Calculated properties

## LuHfTaO6 (Pna21)
r²SCAN results
volume per atom: 12.2 A^3/atom

## Ba2LuBiO6 (R-3)
HSE results
volume per atom: 15.4 A^3/atom